With r²SCAN ΔSCF, we obtain for Sc on Hf's site next to Ti on Hf's site in monoclinic HfO2 (P21/c) (charge -1, atom: Ti with 7 O at 1.83 to 2.34 Å, part of the defect) (remark: such values missed their lab check, which had only other elements) a Ti 2p core-level shift with respect to Ti_Hf in the 0 charge state of -0.30 eV, a Ti 2p initial-state CLS vs. Ti_Hf (q = 0) of -0.36 eV and a Ti 2p XPS shift due to final-state effects (referenced to titanium substituting for hafnium in the 0 charge state) of 0.06 eV.